Q: What does r2SCAN+rVV10 give for SrSnP (P4/nmm)?
A: The width of the hyperbolic range of photon energy is 0.57 eV, the chroma C* is 12, the lightness L* is 70, the redness a* is -3, the yellowness b* is 11 and the least plasma energy over polarisations is 1.84 eV.

Task: estimate the r2SCAN+rVV10 result for Zr2Cu (I4/mmm).
Answer: width of the hyperbolic range of photon energy 0.00 eV, lightness L* 81, least plasma energy over polarisations 3.55 eV and plasmonic quality −ε1/ε2 at 633 nm 0.00

Task: estimate the DFT-r2SCAN result for trigonal Ca₂TlIn₃ (P3m1, trigonal).
Answer: width of the hyperbolic range of photon energy 0.01 eV, chroma C* 2, lightness L* 87, redness a* -1, yellowness b* 2 and least plasma energy over polarisations 1.54 eV

Task: estimate the r2SCAN+rVV10 result for tetragonal Y₃H₂S₃ (I4/mmm, tetragonal).
Answer: width of the hyperbolic range of photon energy 0.11 eV, chroma C* 10, lightness L* 42, redness a* 0.00, yellowness b* -10 and least plasma energy over polarisations 1.08 eV

Task: estimate the DFT-r2SCAN result for hexagonal Ca₃Ga₂Si₄ (P-62m, hexagonal).
Answer: width of the hyperbolic range of photon energy 0.00 eV, chroma C* 17, lightness L* 60, redness a* 7, yellowness b* -16 and least plasma energy over polarisations 3.10 eV

Task: estimate the DFT-r2SCAN result for orthorhombic CaMg₄Pd (Cmcm, orthorhombic).
Answer: width of the hyperbolic range of photon energy 0.00 eV, chroma C* 1, lightness L* 91, redness a* 0.00, yellowness b* 1 and least plasma energy over polarisations 4.73 eV

Q: What does r2SCAN+rVV10 give for NaAuZn (Pnma)?
A: The width of the hyperbolic range of photon energy is 0.00 eV, the chroma C* is 1, the lightness L* is 85, the redness a* is 0.00, the yellowness b* is -1 and the least plasma energy over polarisations is 5.30 eV.

Task: estimate the DFT-r2SCAN result for rhombohedral NaCu₄Sb₂ (R-3m, rhombohedral).
Answer: width of the hyperbolic range of photon energy 0.96 eV, chroma C* 1, lightness L* 72, redness a* 0.00, yellowness b* 0.00 and least plasma energy over polarisations 0.57 eV